First-principles data

When Pb4Na2Rb2Sb3As (Cm, monoclinic) is calculated with r2SCAN, the volume is 35.6 A^3/atom.

When CoLaAs2 (P4/nmm, tetragonal) is calculated with PBEsol, the volume is 19.4 A^3/atom.

We ran r2SCAN on Mo2W2Ta3 (Fmmm, orthorhombic) and found that its volume is 16.6 A^3/atom.

When TiBr2I (Ama2) is calculated with r2SCAN+D3(BJ), the volume is 30.8 A^3/atom.

We ran PBEsol on RbKCs2As6 (Fmm2, orthorhombic) and found that its volume is 36.0 A^3/atom.

When BiScSe3 (P21/m, monoclinic) is calculated with r2SCAN, the volume is 28.3 A^3/atom.

We ran HSE06 on MgLi3O (R-3m, rhombohedral) and found that its volume is 13.7 A^3/atom.

When Li4Sr2AsPH2 (Amm2) is calculated with TM, the volume is 16.2 A^3/atom.